Computed values

Calculations on ordered WS₁.₅Te₀.₅ (Imm2) with PBE+D3(BJ) yield a hole effective mass (harmonic mean over directions) of 1.485 m0.
With DFT-PBEsol, we obtain for Ba₂SbTaO₆ (R3̄) (remark: doubtful) a hole effective mass (harmonic mean over directions) of 0.347 m0.
Calculations on LaYSc₂O₆ (P4/mmm) with DFT-r2SCAN yield a hole effective mass (harmonic mean over directions) of 0.728 m0.
Measurements on unstrained ZnSe (zincblende, F-43m) find a hole mass of 0.6 m_e. Calculations on wurtzite ZnSe (P63mc) (+1.5% biaxial strain in the (0001) plane) with WC yield a hole effective mass (harmonic mean over directions) of 0.208 m0.
Calculations on a sheet of W2MoS6 with DFT-PBEsol yield a hole effective mass (harmonic mean over directions) of 0.457 m0.
With DFT-PBE, we obtain for CuGaAsCl (I2₁2₁2₁) (at p = 4 GPa) (remark: doubtful) a hole effective mass (harmonic mean over directions) of 0.821 m0.
Calculations on K2TaNbO6 (P4mm) (-2% biaxial strain in the (001) plane) with DFT-r2SCAN (remark: doubtful) yield a hole effective mass (harmonic mean over directions) of 1.488 m0.
Calculations on LiC (Immm) ((010)-plane biaxial strain: +1%) with GLLB-SC (remark: doubtful: the differences between the cells may be largely numerical noise or rounding) yield a hole effective mass (harmonic mean over directions) of 2.003 m0.
With GLLB-SC, we obtain for Pb₂ZrTiO₆ (P4mm) (biaxially strained by +2.4% in the (001) plane, cell otherwise fixed) a hole effective mass (harmonic mean over directions) of 0.729 m0.
Calculations on PbGeSiO6 (P2) with optB88-vdW yield a hole effective mass (harmonic mean over directions) of 3.103 m0.
With DFT-PBE, we obtain for Ag2PbGeSe4 (I-4) (+2% uniaxial strain along [110], other dimensions held) (remark: doubtful) a hole effective mass (harmonic mean over directions) of 0.602 m0.
Calculations on GeSi5C6 (Cm) with GLLB-SC yield a hole effective mass (harmonic mean over directions) of 0.554 m0.
With LAK, we obtain for ordered Mg₀.₅Zn₀.₅Se (Cm) ((100)-plane biaxial strain: +0.8%) a hole effective mass (harmonic mean over directions) of 0.501 m0.
With GFN1-xTB (tight binding), we obtain for W2MoS4Se2 (P3m1) a hole effective mass (harmonic mean over directions) of 0.734 m0.
With r²SCAN+D3(BJ), we obtain for a free-standing 2D crystal of Bi₂InSbSe₆ a hole effective mass (harmonic mean over directions) of 0.920 m0.
Calculations on GaAlO₃ (R32) with AM05 yield a hole effective mass (harmonic mean over directions) of 1.764 m0.